Calculated properties

NaZnP (space group P6_3/mmc); r²SCAN (remark: without LO-TO splitting); maximum zone-center phonon frequency (no LO-TO splitting) 345 cm^-1
Ba2RuZnO6 (space group Fm-3m), +2% uniaxial strain along [111], other dimensions held; r²SCAN (remark: not the ground state; without LO-TO splitting); maximum zone-center phonon frequency (no LO-TO splitting) 698 cm^-1
BaInZn2Ge (space group Imm2); SevenNet-l3i5 (machine-learned potential) (remark: without LO-TO splitting); maximum zone-center phonon frequency (no LO-TO splitting) 157 cm^-1
Pb2HfZrO6 (space group P1), at 3 GPa; PET-OMat-S (machine-learned potential) (remark: without LO-TO splitting); maximum zone-center phonon frequency (no LO-TO splitting) 773 cm^-1
CsNaZn2P2 (space group P4mm); GGA-PBEsol (remark: without LO-TO splitting); maximum zone-center phonon frequency (no LO-TO splitting) 298 cm^-1
RbTlTeSe4 (space group Cm); r²SCAN (remark: without LO-TO splitting); maximum zone-center phonon frequency (no LO-TO splitting) 258 cm^-1
Cd3PBrI2 (space group Pm); r²SCAN (remark: without LO-TO splitting); maximum zone-center phonon frequency (no LO-TO splitting) 344 cm^-1
LiCNS (space group R3m); GGA-PBEsol (remark: without LO-TO splitting); maximum zone-center phonon frequency (no LO-TO splitting) 2167 cm^-1
IrSF (space group P3m1); r²SCAN+D3(BJ) (remark: without LO-TO splitting); maximum zone-center phonon frequency (no LO-TO splitting) 474 cm^-1
Ni6In2C (space group Fm-3m); PET-OMat-S (machine-learned potential) (remark: without LO-TO splitting); maximum zone-center phonon frequency (no LO-TO splitting) 596 cm^-1
CdMg3S2Te2 (space group Pm), -1.5% biaxial strain in the (001) plane; GGA-PBEsol (remark: without LO-TO splitting); maximum zone-center phonon frequency (no LO-TO splitting) 350 cm^-1
YInGe2O7 (space group C2); r²SCAN (remark: without LO-TO splitting); maximum zone-center phonon frequency (no LO-TO splitting) 918 cm^-1
CdCu2Zn2Se5 (space group R3m); r²SCAN (remark: without LO-TO splitting); maximum zone-center phonon frequency (no LO-TO splitting) 215 cm^-1
CuYGeS4 (space group I-4); GGA-PBEsol (remark: without LO-TO splitting); maximum zone-center phonon frequency (no LO-TO splitting) 393 cm^-1
herzenbergite (SnS), +3% biaxial strain in the (001) plane; AM05 (remark: without LO-TO splitting); maximum zone-center phonon frequency (no LO-TO splitting) 279 cm^-1
WSe3 (space group Im-3); GGA-PBEsol (remark: without LO-TO splitting); maximum zone-center phonon frequency (no LO-TO splitting) 273 cm^-1